Calculated properties

formula, space group, functional, bulk modulus [GPa]
CoZn, "Pnma, orthorhombic", DFT (PBEsol), 169